Calculated properties

According to HSE06 hybrid DFT, a tantalum interstitial in β-silicon nitride (charge +3, spin 1, about S6 symmetry, nucleus: N with 3 Si at 1.69 to 1.74 Å, 4.47 Å from the atom with the most spin, mean of 6 alike) has a ¹⁴N isotropic hyperfine coupling constant of 0.58 MHz, a ¹⁴N anisotropic hyperfine constant b (A∥ = a + 2b) of 0.15 MHz, a ¹⁴N nuclear quadrupole coupling constant of -2.40 MHz, a η_EFG of 0.09, an atomic spin population (Voronoi partitioning) of 0.003 electrons and a Np↑ − Np↓ in the atom's PAW sphere of 0.002 electrons.